## electron-attachment-induced cleavage of vapor-phase SbFBr into neutral SbF and the atomic bromine anion
CCSD(T)//ωB97X-D3(BJ) results
remark: not checked against measurements
thermochemical reaction threshold ΔE(0 K): -0.56 eV

## gas-phase dissociative electron attachment e⁻ + Al(vinyl)Cl → Al(vinyl)⁻ + Cl
PBE0-D3(BJ)//ωB97X-D3(BJ) results
remark: not checked against measurements
thermochemical reaction threshold ΔE(0 K): 3.41 eV

## gas-phase dissociative ionization e⁻ + MgH(NHMe) → MgH⁺ + NHMe + 2 e⁻
CCSD(T)//ωB97X-D3(BJ) results
remark: not checked against measurements
thermochemical reaction threshold ΔE(0 K): 10.20 eV

## gas-phase dissociative electron attachment e⁻ + TeMe(vinyl) → TeMe⁻ + C2H3
r2SCAN-D4//ωB97X-D3(BJ) results
remark: not checked against measurements
thermochemical reaction threshold ΔE(0 K): 0.87 eV

## gas-phase dissociative ionization e⁻ + TiF4(NCMe) → TiF3(NCMe)⁺ + F + 2 e⁻, NCMe: acetonitrile
r2SCAN-D4//ωB97X-D3(BJ) results
remark: not checked against measurements
thermochemical reaction threshold ΔE(0 K): 12.21 eV

## TiI2 + O⁺ + 2e⁻ channel in the electron ionization of gas-phase TiOI2
B2GP-PLYP-D3(BJ)//ωB97X-D3(BJ) results
remark: not checked against measurements
thermochemical reaction threshold ΔE(0 K): 20.51 eV

## the gas-phase dissociative electron attachment e⁻ + ZrF4(PMe3) → ZrF4⁻ + PMe3
r2SCAN-D4//ωB97X-D3(BJ) results
remark: not checked against measurements
thermochemical reaction threshold ΔE(0 K): 0.28 eV

## gas-phase ion-pair formation e⁻ + HfCpCl2 → HfCpCl⁺ + Cl⁻ + e⁻
B2GP-PLYP-D3(BJ)//ωB97X-D3(BJ) results
remark: not checked against measurements
thermochemical reaction threshold ΔE(0 K): 8.24 eV

## BrO + O⁺ + 2e⁻ channel in the electron ionization of gas-phase BrO2
B2GP-PLYP-D3(BJ)//ωB97X-D3(BJ) results
remark: not checked against measurements
thermochemical reaction threshold ΔE(0 K): 15.79 eV

## gas-phase dissociative electron attachment e⁻ + GeMe(OH)3 → Ge(OH)3 + CH3⁻
PBE0-D3(BJ)//ωB97X-D3(BJ) results
remark: not checked against measurements
thermochemical reaction threshold ΔE(0 K): 3.45 eV

## the gas-phase dissociative ionization e⁻ + FeCl(CO) → FeCl + CO⁺ + 2 e⁻
B2GP-PLYP-D3(BJ)//ωB97X-D3(BJ) results
remark: not checked against measurements; spin-contaminated; a ground state's spin is unsure
thermochemical reaction threshold ΔE(0 K): 15.34 eV

## gas-phase ion-pair formation e⁻ + AsEt3 → AsEt2⁻ + C2H5⁺ + e⁻
B2GP-PLYP-D3(BJ)//ωB97X-D3(BJ) results
remark: not checked against measurements
thermochemical reaction threshold ΔE(0 K): 9.92 eV

## reaction GaF2(NH2)(g) + e⁻ → GaF2⁻(g) + NH2(g)
ωB97M-V//ωB97X-D3(BJ) results
remark: not checked against measurements
thermochemical reaction threshold ΔE(0 K): 0.76 eV

## gas-phase dissociative ionization e⁻ + Si(OH)(OtBu)3 → Si(OtBu)3 + OH⁺ + 2 e⁻
B2GP-PLYP-D3(BJ)//ωB97X-D3(BJ) results
remark: not checked against measurements
thermochemical reaction threshold ΔE(0 K): 18.78 eV

## the gas-phase dissociative electron attachment e⁻ + SiF3Br → SiF3 + Br⁻
r2SCAN-D4//ωB97X-D3(BJ) results
remark: not checked against measurements
thermochemical reaction threshold ΔE(0 K): 0.85 eV

## gas-phase ion-pair formation e⁻ + SiEt(OMe)2 → Si(OMe)2⁺ + C2H5⁻ + e⁻
CCSD(T)//ωB97X-D3(BJ) results
remark: not checked against measurements
thermochemical reaction threshold ΔE(0 K): 10.32 eV

## gas-phase dissociative electron attachment e⁻ + RhCp(SMe2) → Rh(SMe2) + Cp⁻
PBE0-D3(BJ)//ωB97X-D3(BJ) results
remark: not checked against measurements; a ground state's spin is unsure
thermochemical reaction threshold ΔE(0 K): 1.41 eV

## gas-phase dissociative electron attachment e⁻ + HfF3(NMe2) → HfF3 + NMe2⁻
ωB97M-V//ωB97X-D3(BJ) results
remark: not checked against measurements
thermochemical reaction threshold ΔE(0 K): 3.66 eV

## gas-phase ion-pair formation e⁻ + MoO2(OEt) → MoO(OEt)⁺ + O⁻ + e⁻
r2SCAN-D4//ωB97X-D3(BJ) results
remark: not checked against measurements
thermochemical reaction threshold ΔE(0 K): 12.71 eV

## gas-phase dissociative electron attachment e⁻ + CuCp(N2) → Cu(N2) + Cp⁻
B2GP-PLYP-D3(BJ)//ωB97X-D3(BJ) results
remark: not checked against measurements; a ligand is only loosely held, with no true bond
thermochemical reaction threshold ΔE(0 K): 1.73 eV

## gas-phase ion-pair formation e⁻ + Mo(allyl)(CO)2 → Mo(allyl)(CO)⁻ + CO⁺ + e⁻
r2SCAN-D4//ωB97X-D3(BJ) results
remark: not checked against measurements; a ground state's spin is unsure
thermochemical reaction threshold ΔE(0 K): 14.87 eV

## gas-phase ion-pair formation e⁻ + GeMe3F → GeMe3⁺ + F⁻ + e⁻
B2GP-PLYP-D3(BJ)//ωB97X-D3(BJ) results
remark: not checked against measurements
thermochemical reaction threshold ΔE(0 K): 8.66 eV

## reaction ZnCl2(NH3)(g) + e⁻ → ZnCl2⁻(g) + NH3(g)
B2GP-PLYP-D3(BJ)//ωB97X-D3(BJ) results
remark: not checked against measurements
thermochemical reaction threshold ΔE(0 K): -0.23 eV

## gas-phase dissociative electron attachment e⁻ + AlMe2(NHMe) → AlMe2⁻ + NHMe
r2SCAN-D4//ωB97X-D3(BJ) results
remark: not checked against measurements
thermochemical reaction threshold ΔE(0 K): 3.35 eV

## gas-phase ion-pair formation e⁻ + Ir(acac)(cod) → Ir(acac)⁻ + cod⁺ + e⁻, acac: acetylacetonato, cod: 1,5-cyclooctadiene
PBE0-D3(BJ)//ωB97X-D3(BJ) results
remark: not checked against measurements; a ground state's spin is unsure
thermochemical reaction threshold ΔE(0 K): 12.88 eV

## dissociative electron ionisation of isolated BCl3(NH3) (products: BCl3, NH3⁺, 2 e⁻)
CCSD(T)//ωB97X-D3(BJ) results
remark: not checked against measurements
thermochemical reaction threshold ΔE(0 K): 11.14 eV

## gas-phase ion-pair formation e⁻ + Mg(OMe)2 → Mg(OMe)⁺ + OCH3⁻ + e⁻
B2GP-PLYP-D3(BJ)//ωB97X-D3(BJ) results
remark: not checked against measurements
thermochemical reaction threshold ΔE(0 K): 9.93 eV

## the gas-phase dissociative electron attachment e⁻ + Si(CF3)Cl2 → Si(CF3)Cl⁻ + Cl
B2GP-PLYP-D3(BJ)//ωB97X-D3(BJ) results
remark: not checked against measurements
thermochemical reaction threshold ΔE(0 K): 1.48 eV

## the gas-phase ion-pair formation e⁻ + HfCl3(OSiH3) → HfCl3⁺ + SiH3O⁻ + e⁻
r2SCAN-D4//ωB97X-D3(BJ) results
remark: not checked against measurements
thermochemical reaction threshold ΔE(0 K): 10.62 eV

## the gas-phase dissociative ionization e⁻ + Ru(CO)3(NH3) → Ru(CO)2(NH3)⁺ + CO + 2 e⁻
ωB97M-V//ωB97X-D3(BJ) results
remark: not checked against measurements; far from the other functionals
thermochemical reaction threshold ΔE(0 K): 7.93 eV

## gas-phase dissociative ionization e⁻ + IrCp(C2H4)(CO) → IrCp(CO) + C2H4⁺ + 2 e⁻
B2GP-PLYP-D3(BJ)//ωB97X-D3(BJ) results
remark: not checked against measurements; a ground state's spin is unsure
thermochemical reaction threshold ΔE(0 K): 13.16 eV

## the gas-phase dissociative ionization e⁻ + PH2F → PH2⁺ + F + 2 e⁻
r2SCAN-D4//ωB97X-D3(BJ) results
remark: not checked against measurements
thermochemical reaction threshold ΔE(0 K): 14.76 eV